Calculated properties

At the RPBE ΔSCF on r2SCAN+rVV10 geometries level, a Cl atom (bonded to Al; one of 2 alike) of intact adsorbed AlMeCl2 on Ru(0001) slab with H adatoms in threefold fcc sites at full monolayer coverage (coverage 0.99 per nm²) (remark: its lab check passed, but had no case like this) shows a Cl 2p3/2 core-level binding energy relative to EF (calibrated against one experimental peak) of 198.05 eV.
At the HISS level, a Ga vacancy decorated with H near the interface of an Al2SiO5 overlayer on GaN(0001) (3.5 Å into the GaN from interface 1, the Ga face, (0001), of GaN against Al2SiO5) (remark: one site in one model; includes a wider rearrangement of the stack; a broken-symmetry spin state; not checked against measurements) shows a H binding energy at fixed charge state q = +1 (free-atom reference, positive = bound) of 3.60 eV.
According to RPBE on rescaled r2SCAN geometries, cleavage on the (111) plane of TaN (Fm-3m) (cut between atomic planes 1.27 Å apart, with Ta outermost on one side and N on the other) (remark: not checked against measurements; in r2SCAN the structure is unstable, or nearly so, even before it's strained) has a rigid-block cohesive strength estimated at the separation of maximum traction in r2SCAN of 37.0 GPa.
According to LAK on r2SCAN geometries, a Zn atom (bonded to 4 O; 3.87 Å from the defect) at an O vacancy (charge 0; the missing O was bonded to 3 In and 1 Zn; nearest metals Zn at 1.8 Å, In at 1.8 Å, In at 2.5 Å, In at 2.7 Å and Zn at 3.8 Å) in amorphous In-Zn-O with In:Zn = 2:1 (remark: such values missed their lab check; a learned potential made the glass) has a ⁶⁷Zn quadrupolar coupling constant C_Q of 24.3 MHz.
At the RPBE ΔSCF on r2SCAN+rVV10 geometries level, a Si atom (bonded to 3 N and C) of intact adsorbed SiMe(NMe2)3 on clean Cu(111) (coverage 1.14 per nm²) (remark: not checked against measurements; the hole is probably overscreened in this small cell) shows a core-level Si 2p3/2 binding-energy shift (relative to Si bonded to 3 N and C in gaseous SiMe(NMe2)3, after adding the adsorbate-free surface's work function) of 0.70 eV.
According to optB88-vdW//rev-vdW-DF2, CH3CH2O(ads) on (CH3)3CN-precovered Mo(110) with a (CH3)3CN areal density of 2.9 × 10^14 cm⁻² (1.75 nm² cell) (remark: the same calculation in rev-vdW-DF2 missed its lab check on clean surfaces; the clean surface's cell may differ in width) has a ΔE_ads relative to the clean surface (positive = weaker adsorption) of 0.40 eV.
According to one-shot HSE06 on r2SCAN+rVV10 orbitals and geometries, a free-standing (100) film of 6 cation layers cut from body-centred tetragonal (P42/mnm) ZnO (indexed on a 5.5 × 5.5 × 3.3 Å cell, 2×1 cell, with 2 H2O taken up on each face per 36 Å² cell) (remark: not checked against measurements) has an energy relative to bulk wurtzite (P63mc) and isolated H2O at 0 K of 26.7 meV per cation and an energy of the bulk phase the film was cut from, relative to bulk wurtzite (P63mc) of 50.7 meV per cation.
At the PBEsol ΔSCF on r2SCAN+rVV10 geometries level, a surface Hf atom (bonded to 6 O and H; 1.1 Å below the adsorbate-free surface's top heavy atom) beside reacted B2H6 (rearranged) on hydroxylated m-HfO2(001) slab with 7.6 bridge-bonded OH per nm² of surface (coverage 0.95 per nm²) (remark: its lab check passed, but had no case like this; its calibration, in a metal, may not carry over; other products may be lower; less sure for a transition metal in a compound) shows a Hf 4f7/2 core-level binding energy (CLBE, from the surface's pre-adsorption vacuum level, aligned to one measured peak) of 21.25 eV.
According to PBEsol ΔSCF on r2SCAN+rVV10 geometries, an F atom (bonded to W, and to Al of the surface; one of 2 alike) of intact adsorbed WF6 on AlN (0001) face with adsorbed fluorine (F/top-layer Al atomic ratio = 0.75) (coverage 1.00 per nm²) (remark: not checked against measurements; the slab has an unscreened polarization field; a bond of the surface opens) has a ΔBE(F 1s) vs. F bonded to W in WF6(g) of -0.13 eV.
According to PBEsol on HSE06 geometries, a Hf–Al defect pair (Hf_{Zr}–Al_{Zr}) in m-zirconia (charge 0, spin 1/2, about C1 symmetry, nucleus: O with 3 Zr at 2.03 to 2.18 Å, 2.97 Å from the atom with the most spin) (remark: a lower, rearranged state exists) has an a_iso(¹⁷O) of -2.30 MHz, an anisotropic part b of the ¹⁷O hyperfine interaction (A∥ = a_iso + 2b) of -5.66 MHz, a ¹⁷O CQ of -0.94 MHz and an integrated spin magnetization in the atom's Voronoi volume of 0.035 electrons.
At the r2SCAN+rVV10 level, an isolated V adatom on siloxane-terminated α-quartz SiO2(0001) shows a nearest-neighbour distance to O at the preferred adsorption site of 2.30 angstrom, an adsorption height at the most stable site, measured from the clean surface's topmost atom of 2.22 angstrom, a Bader charge at the most stable site of 0.11 e and an adatom local spin magnetic moment, magnitude, by Hirshfeld analysis at the energetically most favorable site of 4.69 μ_B.
At the r2SCAN molecular dynamics level, the recoil ejection of NH from the surface of (10-10) surface of GaN with one OH bonded to each surface Ga and one H bonded to each surface N (kick along the outward normal to the group NH as a whole, which has 3 N-Ga bonds to the surface and whose N lies 2.22 Å below the highest atom, 0.99 nm² cell at 0 K, one trajectory after a recoil of 8.318 eV) shows a magnetisation integrated within the NH group's atomic spheres at t = 5.36 fs of 0.00 μ_B, a magnetisation integrated within the NH group's atomic spheres at t = 11.88 fs of 0.00 μ_B, a magnetisation integrated within the NH group's atomic spheres at t = 20.65 fs of 0.20 μ_B, a magnetisation integrated within the NH group's atomic spheres at t = 36.99 fs of 1.07 μ_B, a magnetisation integrated within the NH group's atomic spheres at t = 55.36 fs of 1.15 μ_B and a magnetisation integrated within the NH group's atomic spheres at t = 80.17 fs of 1.25 μ_B.
At the B2GP-PLYP-D3(BJ)//ωB97X-D3(BJ) level, gaseous Zr(NHMe)(NMe2)3 (name: tris(dimethylamido)(methylamido)zirconium) (remark: not checked against measurements) shows an ionisation energy (vertical) of 7.40 eV and an adiabatic ionization potential of 6.75 eV.
According to PBEsol ΔSCF on r2SCAN+rVV10 geometries, a C atom (in CO; bonded to O, and to 4 W of the surface) of the adsorbed product of the step Co(C5H5)(CO)* → Co(C5H5)* + CO* (earlier: CoCp(CO)2 dissociates at its bond to CO) on bare W(110) (coverage 0.88 per nm²) (remark: not checked against measurements; the product may have lower forms) has a vacuum-referenced C 1s binding-energy shift ΔEb (adsorbate-free work function φ added) from C attached to O and Co in gaseous (η⁵-C₅H₅)Co(CO)₂ of -3.01 eV.
At the PBEsol on r2SCAN+rVV10 geometries level, a wurtzite Al0.67Sc0.33N(0001) film sandwiched between Ti-terminated TiN(111) electrodes under short-circuit conditions (8 cation planes thick, ordered alloy with zigzag chains of the rarer cation, rock-salt TiN strained to fit the film, abrupt single-domain model, polarized from bottom to top, with one added N atom in the layer of cation plane 6 from the bottom, one per 55 Å², neutral cell) (remark: not checked against measurements; the electrode is strained by up to 5.6%) shows a raw formation energy of an added N atom with respect to N2 at 0 K of 2.31 eV.
According to r2SCAN on HSE06 geometries, Al on Si's site next to P on Si's site in Si2N2O (Cmc21) (charge +1, spin 1/2, about C1 symmetry, nucleus: N with 2 Si at 1.69 to 1.71 Å and 1 Al at 1.80 Å, 2.88 Å from the atom with the most spin) has a CQ(¹⁴N) of -0.94 MHz and an integrated spin magnetization in the atom's Voronoi volume of 0.094 electrons.
According to harmonic transition-state theory on RPBE//rev-vdW-DF2, the reaction iPr-amd* → CH3CH(CH3)NC(CH3)NC(CH3)CH3* + H* on Al/Cu-terminated θ-CuAl2(101) (iPr-amd: N,N'-diisopropylacetamidinate) (remark: the barrier may be too low, as DFT didn't follow the whole path) has a log10 of the forward rate coefficient in s⁻¹ at 200 °C of -1.6, a log10 of the forward rate coefficient in s⁻¹ at 300 °C of 0.9, a log10 of the forward rate coefficient in s⁻¹ at 400 °C of 2.7 and a log10(k_rev/s⁻¹) at 300 °C, per site at unit coverages of 4.9.
According to optB88-vdW//rev-vdW-DF2, SiH4 adsorbed on Ru/Si-terminated CsCl-type RuSi(110) precovered with 6.2 CO per nm² (0.97 nm² cell) (remark: the same calculation in rev-vdW-DF2 missed its lab check on clean surfaces; it may split as it lands) has an adsorption energy E_ads (negative = bound) of -0.77 eV.
According to ωB97M-V//r2SCAN+rVV10, the ligand transfer F* + AlCl(CH3)2 → Cl* + AlF(CH3)2, which hands Cl to the added Zr atom (originally bonded to 6 F; already with 2 Cl in place of as many F) on β-ZrF4(100) with one extra ZrF4 unit (1.54 nm² cell) (remark: r2SCAN+rVV10 missed its lab check on barriers; a higher saddle may lie on the way; a lower path may exist; the barrier may be largely the molecule's release from another site) has a forward activation barrier starting from the adsorbed reactant of 1.20 eV, a transition-state energy vs. reactants at infinite separation of -0.52 eV, a transition-state energy relative to the adsorbed products of 0.37 eV and an effective barrier including desorption, defined as the largest rise from any state to a later state of 1.92 eV.
According to r2SCAN, an In atom (neighbours O at 2.15, 2.17, 2.21, 2.25 and 2.30 Å; H at 1.88 Å; nearest metal In at 3.07 Å; 1.88 Å from the defect) at an O vacancy holding one H (charge +1; as H on metal; the missing O was bonded to 3 In; nearest metals In at 1.9 Å, In at 2.0 Å, In at 2.1 Å, Zn at 3.5 Å and In at 3.5 Å) in amorphous In-Zn-O with In:Zn = 5:1 (remark: such values missed their lab check, which had only other elements; a learned potential made the glass) has a quadrupole coupling constant C_Q of ¹¹⁵In of -137 MHz and an electric field gradient asymmetry parameter of 0.34.
At the LAK on r2SCAN geometries level, an O atom (bonded to 3 In and 1 Zn; 2.71 Å from the defect) at an O vacancy with one H 2.3 Å away (charge -1; as H on metal; the missing O was bonded to 1 In, 1 Ga and 1 Zn; the metals nearest to the vacant site are Ga at 1.6 Å, In at 1.8 Å, Zn at 2.6 Å, Zn at 2.9 Å and Ga at 3.4 Å) in a-InGaZnO (In:Ga:Zn = 2:1:1) (remark: such values missed their lab check; a learned potential made the glass; metals trap two of the electrons, and in HSE06 such forms are almost never as stable as charge +1) shows a C_Q (e²qQ/h) of ¹⁷O of 1.09 MHz.
At the DD-PBE0 on HSE06 geometries level, a Ti–Si defect pair (Ti_{Si}–Si_{C}) in 4H-silicon carbide (4H polytype, charge +3, spin 1/2, on the quasi-cubic site of C and the quasi-cubic site of Si, about Cs symmetry, nucleus: Ti with 2 Si at 2.25 to 2.29 Å and 4 C at 2.33 to 2.63 Å, part of the defect and with the most spin) (remark: transition-metal guests' couplings missed their lab check; the ground state is unsure; the orbital term is left out, and may be large) shows a ⁴⁷Ti anisotropic hyperfine coupling b (A∥ = a + 2b) of 8.28 MHz.
At the RPBE//rev-vdW-DF2 level, SiH2 adsorbed on Ni-terminated δ-Ni2Si(100) (axes b < a < c) precovered with 13.4 Si per nm² (1.05 nm² cell) (remark: the same calculation in rev-vdW-DF2 missed its lab check on clean surfaces) shows a reaction energy of formation from gaseous SiH4 and gaseous H2 of -0.20 eV and a ΔE_ads relative to the clean surface (positive = weaker adsorption) of 0.56 eV.
At the PBEsol ΔSCF on HSE06 geometries level, an Al atom (bonded to 4 O at 1.75 to 1.89 Å; 2.4 Å from the defect's centre; 2.2 Å into the amorphous Al2O3 from the interface at the Ga face (0001) of GaN) at an O vacancy with added H (charge +1; 0.7 Å into the amorphous Al2O3 from the interface at the Ga face (0001) of GaN) in a stack of Al2O3/GaN(0001) (remark: atoms' shifts narrowly missed their lab check; one small model of the interface; the glass has partly ordered; the frozen core made Al's shifts 12% off in test molecules) shows an Al 2p chemical shift from the average binding energy in the bulk-like region of the amorphous Al2O3 in the absence of the defect of 0.61 eV, an Al 2p ΔBE (initial-state part, ref. mean BE inside a-Al2O3 without the defect) of 0.75 eV and an Al 2p CLS, screening part (ref. mean line inside defect-free a-Al2O3) of -0.14 eV.
At the r2SCAN level, heavily doped InGaZnO4 (R3m) in which 1.4×10²¹ bromine atoms per cm³ replace 2.78% of the oxygen atoms (crystal with Ga and Zn in separate layers, periodic array of neutral dopants, site beside 1 Ga and 3 Zn, at the undoped r2SCAN lattice, site symmetry m, no spin-orbit coupling) (remark: not checked against measurements) shows an EF − EC of 1.338 eV.
According to LAK on r2SCAN geometries, an O atom (bonded to 3 Ga; 2.69 Å from the defect) at an O vacancy holding one H (charge +1; as H on metal; the missing O was bonded to 2 Ga; nearest metals Ga at 1.8 Å, Ga at 2.0 Å, Ga at 2.7 Å, In at 3.3 Å and In at 3.6 Å) in amorphous In-Ga-O with In:Ga = 1:2 (remark: such values missed their lab check; a learned potential made the glass) has a C_Q (e²qQ/h) of ¹⁷O of 5.67 MHz.
At the PBEsol ΔSCF on r2SCAN+rVV10 geometries level, a C atom (in C6H16N2Zr; bonded to 3 H and N; one of 2 alike) of the adsorbed product of the step O-H* + O-Zr(NEtMe)3* → (O)2Zr(NEtMe)2* + HNEtMe (earlier: Zr(NEtMe)4 binds at O-H and loses NEtMe as HNEtMe) on amorphous InGaZnO4 with 6.9 OH per nm² (coverage 0.86 per nm²) (remark: its lab check passed, but had no case like this; one small patch, and a learned potential made the glass; the surface is metastable, as it has a lower form; the product may have lower forms) shows a C 1s core-level binding energy (CLBE, from the surface's pre-adsorption vacuum level, aligned to one measured peak) of 290.08 eV.
At the r2SCAN+rVV10 level, the reaction Al-O + HCl → Al-Cl + H-O of one molecule with one Al-O bond in amorphous Al2SiO5 (at one 1.75 Å bond picked as typical, with the attacked Al bonded to 4 O, and the leaving O to 1 Si and 2 Al at angles of 116° and 150° to the bond) (remark: this method missed its lab check on reaction energies; a learned potential made the glass; other bonds change too; the search is unsure in glasses with a metal; the attacked bond doesn't fully break) shows a net reaction energy E_rxn (reference: molecule in vacuum and empty glass matrix, negative values favorable) of 2.32 eV.
According to HSE06, Ni interstitial migration in fluorite calcium fluoride (path: the lowest for long-range travel, charge +2) (remark: a rival form or path lies close; not checked against measurements) has an activation volume for migration (positive when the barrier increases with pressure) of 12.6 Å³.
According to rev-vdW-DF2, Al(CH3CH(CH2)CH3) adsorbed on Al-terminated NiAl(100) (remark: this method missed its lab check) has a formation energy E_f with respect to solid aluminum and gaseous CH4 and H2 of 1.24 eV.
At the binary-encounter-Bethe (BEB) theory on G0W0 levels//ωB97X-D3(BJ) level, gaseous SnO2 (name: tin dioxide) (remark: not checked against measurements) shows a Maxwellian electron-impact ionization rate coefficient at Te = 2 eV of 1.5e-16 m³/s, a Maxwellian electron-impact ionization rate coefficient at Te = 3 eV of 1.4e-15 m³/s, a Maxwellian electron-impact ionization rate coefficient at Te = 5 eV of 9.5e-15 m³/s and a Maxwellian electron-impact ionization rate coefficient at Te = 10 eV of 5e-14 m³/s.
According to RPBE, substitutional Ag on the Ta site (Ag_{Ta}) in B1 tantalum carbide (remark: not checked against measurements) has a triply degenerate eigenvalue of the elastic dipole tensor (> 0 for dilatation of the crystal) of 7.5 eV.